{"formula": "B4TeSe3S4", "sg": "P1", "xc": "r2SCAN+D3(BJ)", "hole mass (harmonic mean over directions) [m_e]": 0.748}
{"formula": "Cr2Pt6B", "case": "(111) surface slab, slab thickness of about 14 Å, indexed in the ordered cell, Cr atoms nearest the surface replaced with Mo", "xc": "DFT-PBEsol", "net magnetic moment [μB/atom]": 0.66}